DFT results

Task: estimate the HSE06 result for O vacancy with 2 added H atoms near the amorphous Al2O3/amorphous InGaZn4O7 interface (2.2 Å into the a-InGaZn4O7 from interface 1) (remark: one site in one model).
Answer: total spin moment in charge state +2 0.00 Bohr magnetons

Q: What does HISS give for the C-on-Si substitutional center near the interface of SiO2 with the polar basal planes of 4H-SiC (5.8 Å into the 4H-SiC from interface 1, the Si face, (0001), of 4H-SiC against SiO2, at a site bonded to 4 C, Fermi level at the VBM of 4H-SiC, against graphite and Si) (remark: one site in one model; not checked against measurements)?
A: The formation energy (q = +1) is 3.67 eV and the formation energy (q = 0) is 3.80 eV.